Q: What does r2SCAN meta-GGA give for Co$_3$Ir (#47)?
A: The real relative permittivity (n² − k²) at 633 nm is -8.3 and the imaginary permittivity ε″ at 633 nm is 26.

Task: estimate the r2SCAN meta-GGA result for TaMn$_2$Al$_5$ (#139).
Answer: real relative permittivity (n² − k²) at 633 nm 3.0 and imaginary permittivity ε″ at 633 nm 25

Task: estimate the r2SCAN meta-GGA result for Ba$_2$Mg$_5$Zn$_5$ (#47).
Answer: real relative permittivity (n² − k²) at 633 nm -11 and imaginary permittivity ε″ at 633 nm 15

Q: What does r2SCAN meta-GGA give for Y2ScP3 (I4/mmm)?
A: The real relative permittivity (n² − k²) at 633 nm is 8.4 and the imaginary permittivity ε″ at 633 nm is 12.